Simulation summary

When the N-decorated V_O near the interface of SiO$_{2}$ on Si$_{0.75}$Ge$_{0.25}$(001) strained to match Si (0.3 Å into the Si0.75Ge0.25 from interface 1) is calculated with r2SCAN meta-GGA (remark: one site in one model; shallow levels aren't counted), the defect charge q stable over the whole Si$_{0.75}$Ge$_{0.25}$ bandgap is -1 e.